HSE predicts that a neutral vanadium self-interstitial in Ta6NbVC4 in #156 (48-site supercell) has a calculated energy gap between occupied and unoccupied states of 0.000 eV.
rMS-RPBEl gives In substituting for Al (next to 1 C and 3 N) in Al6C3N2 in R-3m (1 in 18) a calculated energy gap between occupied and unoccupied states of 0.027 eV.